Simulation summary

Within GGA-PBEsol, LuCuO2 [P6_3/mmc] (biaxially strained by -1.5% in the (10-10) plane) (remark: without LO-TO splitting) is found to have an ω_max(Γ) of 768 cm^-1.
TiTaWAl [F-43m] was studied in EAM (force field) (remark: without LO-TO splitting), where its ω_max(Γ) equals 270 cm^-1.
In7P6Sb [R3m] was studied in r²SCAN (remark: without LO-TO splitting), where its ω_max(Γ) equals 329 cm^-1.
RbLiWO4 [I-4] (uniaxial [001] strain of -1.2%) was studied in r²SCAN (remark: without LO-TO splitting), where its ω_max(Γ) equals 962 cm^-1.